First-principles data

HSE06 + SOC run on Li2BaMg(PO4)2 (space group P-3), electrons finished: maximum PF/τ at 300 K = 12 ×10¹⁰ W/(m K² s), maximum PF/τ at 600 K = 34 ×10¹⁰ W/(m K² s), maximum PF/τ at 900 K = 53 ×10¹⁰ W/(m K² s)
r2SCAN+U run on Mg2SnVO6 (space group P1) finished: rms vibrational amplitude of V in the a direction at 298 K = 0.057 Å, rms displacement u_rms of V along [010] at T = 298 K = 0.057 Å, root mean square atomic displacement (V, ∥ c, 298 K) = 0.057 Å, rms vibrational amplitude of O in the a direction at 298 K = 0.068 Å, rms displacement u_rms of O along [010] at T = 298 K = 0.069 Å, root mean square atomic displacement (O, ∥ c, 298 K) = 0.072 Å
HSE06 + SOC run on γ0-lithium magnesium orthosilicate, conduction-band electrons finished: thermopower S with 1e+18 carriers/cm³ at 600 K = -496 μV K⁻¹, thermopower S with 1e+19 carriers/cm³ at 600 K = -301 μV K⁻¹, thermopower S with 1e+20 carriers/cm³ at 600 K = -126 μV K⁻¹
r²SCAN run on CuTlPO4 (space group C2/c, no. 15), evaluated at temperature T = 300 K finished: size of cubic forces relative to harmonic forces in per cent for classical thermal motion = 15, percentage contribution of four-phonon processes to the scattering of heat-carrying phonons = 21, percentage of lattice thermal conductivity from wave-like tunnelling = 24
r²SCAN run on AgHf (space group P4/nmm, no. 129) finished: λ = 0.27, proportion of the total e-ph coupling strength λ carried by the three lowest-lying branches = 47 %, SC transition temperature (Tc) = 0.00 K, anisotropic Tc = 0.00 K, phonon-enhanced Sommerfeld coefficient = 3.2 mJ/(K² mol of formula units), N_↑(EF) + N_↓(EF) = 0.53 per eV per atom
r²SCAN run on MgGd2Na2Si4O12F2 (space group P2_1/c, no. 14) (remark: without LO-TO splitting) finished: highest optical phonon frequency at Γ = 1090 cm-1
r2SCAN + SOC run on InLaOSe2 (space group P4/nmm, no. 129), conduction-band electrons (remark: The undoped crystal's own electrons and holes change the coefficient by 10 μV/K or more up to 10¹⁸ per cm³ at 900 K, and the second set's often at heavier doping and lower temperature too. Those values hang on the gap, and on giving electrons and holes the same relaxation time. r2SCAN usually makes a gap too narrow. HSE06 gives these bands a gap of 1.59 eV) finished: maximum PF/τ at 300 K = 6.2 ×10¹⁰ W/(m K² s), maximum PF/τ at 600 K = 21 ×10¹⁰ W/(m K² s), maximum PF/τ at 900 K = 42 ×10¹⁰ W/(m K² s)
r2SCAN+U run on calcium manganese pyrophosphate (space group P-1, no. 2) finished: maximum phonon wavenumber = 1225 cm-1, maximum longitudinal phonon frequency at the Gamma point = 1225 cm-1, phonon band center = 479 cm-1, Debye temperature from the mean phonon frequency = 918 K, width of the widest forbidden frequency range between phonon bands = 176 cm-1, zero-point energy = 89.0 meV per atom
r2SCAN+U and HSE06 run on VCaBaF6 (space group P-31c, no. 163) finished: high-frequency dielectric constant = 2.07, ionic dielectric constant ε_ion = 5.85, refractive index n = 1.44, linear birefringence = 0.017, below-gap reflectance = 0.032, electronic polarisability = 9.82 Å³ per formula unit
HSE06 + SOC run on Bi4Ba8O17 (space group P1, no. 1) finished: σ/τ at zero doping and T = 900 K = 0.00032 ×10¹⁸ per Ω m s
HSE06 + SOC run on Y2CF2 (space group P-3m1, no. 164), holes finished: thermopower S with 1e+18 carriers/cm³ at 600 K = 811 μV K⁻¹, thermopower S with 1e+19 carriers/cm³ at 600 K = 613 μV K⁻¹, thermopower S with 1e+20 carriers/cm³ at 600 K = 415 μV K⁻¹, thermopower S with 1e+21 carriers/cm³ at 600 K = 224 μV K⁻¹
r²SCAN run on BaGaAlO4 (space group C2) finished: vibrational free energy at 50 K = 69 meV per atom, vibrational free energy at 100 K = 66 meV per atom, vibrational free energy at 200 K = 54 meV per atom, vibrational free energy at 298 K = 35 meV per atom, vibrational free energy at 600 K = -60 meV per atom, vibrational free energy at 1000 K = -239 meV per atom
r²SCAN run on FeAg2GeS4 (space group I-4, no. 82) finished: constant-volume specific heat capacity at 298 K = 0.386 J/(g K)
r²SCAN run on PtSi3As2 (space group P1, no. 1), evaluated at temperature T = 300 K finished: size of cubic forces relative to harmonic forces in per cent for classical thermal motion = 14, percentage contribution of four-phonon processes to the scattering of heat-carrying phonons = 3, percentage of lattice thermal conductivity from wave-like tunnelling = 0.00
PBEsol + SOC run on TlPd5As (space group P4/mmm, no. 123) finished: plasma energy ħω_p along a = 2.9 eV, plasma frequency ωp along c = 3.5 eV
PBEsol on HSE06 bands + SOC run on wurtzite cadmium telluride (space group P6_3mc, no. 186), holes finished: 300 K effective mass for conductivity in the a direction = 0.57 m₀, m*_cond (∥ c, 300 K) = 0.92 m₀